HfO2 (hafnium dioxide) (space group Pca21, no. 29) (polar orthorhombic structure, axes b < c < a, in tension along [001], other stresses relaxed) was studied in r²SCAN, where its shortest Hf–O bond length at peak stress among bonds present in the unstrained crystal equals 2.01 Å, its d_max(Hf–O) at peak stress over pairs that are neighbors at zero strain equals 2.37 Å, its shortest O–O bond length at peak stress among bonds present in the unstrained crystal equals 2.5 Å and its d_max(O–O) at peak stress over the neighbour pairs of the undeformed lattice equals 2.76 Å.
Ca on Zr's site next to F on O's site in monoclinic ZrO2 (space group P21/c) (charge 0, spin 1/2, on the O site with 3 Zr at a mean 2.09 Å, about C1 symmetry, nucleus: Zr with 7 O at 2.04 to 2.35 Å, 2.06 Å from the atom with the most spin) was studied in PBEsol on HSE06 geometries (remark: this charge is never the stable one), where its quadrupole interaction constant eQV_zz/h for zirconium-91 equals 25.7 MHz and its net unpaired spin inside the atomic Voronoi polyhedron equals -0.012 electrons.
Within rev-vdW-DF2, the band of the bend of NH bonded to three Al (the lower in wavenumber of 2 such; one mode per cell) at the reacting site after the step O-H* + HfCl4 → O-HfCl3* + HCl on AlN(10-10) with all Al on-top sites singly occupied by OH and all N on-top sites by H (0.9 nm² cell) (remark: not checked against measurements; the product may have lower forms) is found to have an IR intensity per cell with the field normal to the surface of 16 km/mol.
The band of the O-H stretch of hydrogen-bonded OH bonded to three In (one mode per cell) at the reacting site after the step O-H* + HfCl4 → O-HfCl3* + HCl on hydroxylated (111) facet of bixbyite-structured In2O3 with 3.4 bridged OH groups/nm² (1.8 nm² cell) was studied in r2SCAN+rVV10 (remark: the product may have lower forms), where its mean length of the bonds involved in the stretch equals 0.975 Å, its bond-parallel Cartesian force constant k∥ between the two bonded atoms equals 43.8 eV/Å² and its H···Cl hydrogen-bond length equals 2.26 Å.
an O vacancy near the interface of amorphous SiO2 on one-layer MoS2 (6.1 Å into the amorphous SiO2 from interface 1, at a site bonded to 2 Si) was studied in HSE06+D3(BJ) (remark: one site in one model), where its integrated spin density in charge state 0 equals 0.00 μ_B and its nearest Si–Si spacing across the vacancy for q = 0 equals 2.42 Å.
the reaction CH3CH2OH* → CH3CH2O* + H* on Ru(0001) precovered with 2.0 CH2CHCHCH2 per nm² (1.02 nm² cell) was studied in harmonic transition-state theory on r2SCAN+rVV10//rev-vdW-DF2 (remark: the same calculation in rev-vdW-DF2 missed its lab check on clean surfaces' barriers; any barrier to entering the layer is left out), where its log10 of the reactive sticking coefficient at 300 °C, neglecting site blocking by the layer equals -0.7.
Within HSE06 on r2SCAN geometries, an O atom (bonded to 2 In and 1 Ga; 3.43 Å from the defect) at interstitial H (charge -1; as H on metal; nearest metals In at 1.8 Å, In at 2.0 Å, Ga at 3.2 Å, Zn at 3.3 Å and Ga at 3.5 Å) in amorphous In-Ga-Zn oxide (In:Ga:Zn = 3:1:1) (remark: such values missed their lab check; a learned potential made the glass; usually not the lowest form at this charge) is found to have a ¹⁷O quadrupolar coupling constant C_Q of 3.97 MHz.
Within RPBE on r2SCAN+rVV10 geometries, a shorted capacitor of wurtzite Al0.67Sc0.33N (0001) between Pt(111) electrodes (8 cation planes thick, ordered alloy with zigzag chains of the rarer cation, fcc Pt strained to fit the film, abrupt single-domain model, with Hf in place of all the outermost cations at its top interface, polarized toward the top interface) (remark: not checked against measurements) is found to have a Φn(top interface) − Φn(stoichiometric top interface) of -1.15 eV.
The recoil ejection of WCl from the surface of initially bare W(110), then modified (added Cl: 10.6 per nm²) (kick along the outward normal to the group WCl as a whole, which has 10 W-W bonds to the surface and whose W lies 2.38 Å below the highest atom, 0.85 nm² cell at 0 K, one trajectory after a recoil of 10.86 eV) was studied in r2SCAN molecular dynamics, where its pull-back force on WCl at 181.91 fs equals -1.42 eV/Å, its pull-back force on WCl at 217.63 fs equals 0.68 eV/Å, its pull-back force on WCl at 257.82 fs equals 1.59 eV/Å and its pull-back force on WCl at 311.41 fs equals 1.59 eV/Å.
Sc/P co-substituted rutile TiO2 (1 Sc and 1 P per 16 f.u., each replacing one Ti) (lowest arrangement found, stress-free, space group Cm, the ideal rutile cell's axes a ≤ b, single domain at 0 K and fixed strain) was studied in GGA-PBEsol (remark: the same calculation in r2SCAN+rVV10 missed its lab check; functionals disagree on whether it's polar; seems to include a switch that may be irreversible; the cell is polar, so this may be a frozen ferroelectric's response; undoped rutile TiO2 comes out much too soft), where its c-axis large-signal dielectric constant κ for a ±1 MV/cm field swing equals 296, its change in c-axis polarization on applying 1 MV/cm along c with the stiffer polarity equals 18.57 μC/cm2, its energy storage density at 1 MV/cm in the stiffer direction along the c axis equals 7.74 J/cm³, its polarization change ΔP from 0 to 1 MV/cm along the softer of the ±c directions equals 33.62 μC/cm2 and its stored energy density W at E = 1 MV/cm (E ∥ c, softer sense) equals 7.85 J/cm³.
An O atom (bonded to 4 In; 2.79 Å from the defect) at an O vacancy holding one H (charge +1; as H on metal; the missing O was bonded to 2 In and 1 Zn; nearest metals Zn at 1.9 Å, In at 2.2 Å, In at 2.5 Å, Zn at 3.2 Å and In at 3.2 Å) in amorphous ternary oxide containing indium and zinc in a mole ratio of 5 to 1 was studied in HSE06 on r2SCAN geometries (remark: such values missed their lab check; a learned potential made the glass; the sign means little, as η is near 1), where its ¹⁷O quadrupolar coupling constant C_Q equals 3.84 MHz.
Within PBEsol ΔSCF on r2SCAN+rVV10 geometries, an Al atom (bonded to 3 Cl, and to O of the surface) of intact adsorbed AlCl3 on amorphous SiO2 with 4.1 F atoms/nm² (coverage 0.69 per nm²) (remark: not checked against measurements; one small patch, and a learned potential made the glass; the surface is metastable, as it has a lower form) is found to have an Al 2p3/2 core-level shift with respect to Al bound to 3 Cl atoms in gaseous AlCl3 of -1.68 eV.